| crystal | space group | case | functional | remark | surface energy σ [J m⁻²] | experiment |
|---|---|---|---|---|---|---|
| La3 Ni1 Rh2 Sn3 | P6̄2m | (101̄0) slab, 19.4 Å film | PET-OMat-S (machine-learned potential) | - | 0.91 | - |
| Au1 Bi1 | P6₃/mmc | (101̄0) slab, 4.0 Å film | PET-OMat-S (machine-learned potential) | - | 0.26 | - |
| FeCoPt | P-6m2 | (11-20) surface, 10.2 Å film | SCAN+rVV10 | doubtful: it includes the strain energy of another functional's geometry | 2.31 | - |
| Fe2 Ru2 V3 | R3̄m | (0001) slab, 11.8 Å film | DFT-PBEsol | doubtful | 3.05 | - |
| Lu2 Pt1 | Pnma | (010) slab, 6.9 Å film | DFT-PBEsol | - | 1.39 | - |
| Pt5 W1 | Cmmm | (010) slab, 11.7 Å film | optB88-vdW | doubtful: it includes the strain energy of another functional's geometry | 1.93 | - |
| LaPt4Zn2Al | R-3m | (10-10) surface, 3.7 Å film | PET-MAD-S 1.6 (machine-learned potential) | - | 1.42 | - |
| Al3 Hf1 Pd4 | R3̄m | (112̄0) slab, 8.8 Å film | PET-OMAD-S (machine-learned potential) | - | 1.36 | - |
| Ir1 Pd2 Te6 | P3̄1m | (101̄0) slab, 6.2 Å film | DFT (LDA) | doubtful: it includes the strain energy of another functional's geometry | 0.86 | - |
| Ba2 In1 Pt4 Sn1 | P3̄m1 | (101̄0) slab, 8.0 Å film | HSE12 | doubtful: it includes the strain energy of another functional's geometry | 1.09 | - |
| antifluorite Mg₂C | - | (111) slab, 18.8 Å film | DFT-HSE06 | - | 0.95 | - |
| RhPd2Cu5 | I4/mmm | (100) surface, 5.7 Å film | DFT (LDA) | doubtful: it includes the strain energy of another functional's geometry | 2.31 | - |
| Cd2 In2 O5 | R3m | (112̄0) slab, 3.5 Å film | DFT-r2SCAN | - | 0.83 | - |
| Ta3 Te4 | P6₃/m | (0001) slab, 3.6 Å film | MACE-MPA-0 (machine-learned potential) | - | 0.39 | - |
| Co1 Cu2 | P2/m | (110) slab, 8.5 Å film | DFT-PBEsol | - | 2.28 | - |
| B2 C2 Mg1 | Pnnm | (001) slab, 8.3 Å film | mBEEF | doubtful: it includes the strain energy of another functional's geometry | 2.55 | - |
| As1 Au1 K1 Rb1 | Ama2 | (110) slab, 4.9 Å film | DFT-r2SCAN | doubtful: it includes the strain energy of another functional's geometry | 0.43 | - |
| Al2O3 | P63/mmc | (10-10) surface, 10.5 Å film | DFT (LDA) | doubtful: it includes the strain energy of another functional's geometry | 1.81 | Al2O3 (phase not stated): mean surface energy 0.905 J/m² (face) |
| H1 K1 O1 | P2₁/c | (010) slab, 5.9 Å film | HSEsol | doubtful: it includes the strain energy of another functional's geometry | 0.37 | - |
| Ag2 La1 Zn1 | R3̄m | (112̄0) slab, 6.9 Å film | HSE12+SOC | doubtful: it includes the strain energy of another functional's geometry | 0.91 | - |
| Al1 La1 Pt1 | Pnma | (001) slab, 7.8 Å film | PET-OMAD-S (machine-learned potential) | - | 1.28 | - |
| RhAs | Pnma | (100) surface, 11.2 Å film | WC | doubtful: it includes the strain energy of another functional's geometry | 1.86 | - |
| Hf1 Ni1 Pd1 | I4mm | (110) slab, 9.3 Å film | DFT-PBEsol | - | 1.79 | - |
| La1 Mg1 Ru1 | P6̄2m | (101̄0) slab, 12.5 Å film | DFT-r2SCAN | - | 0.81 | - |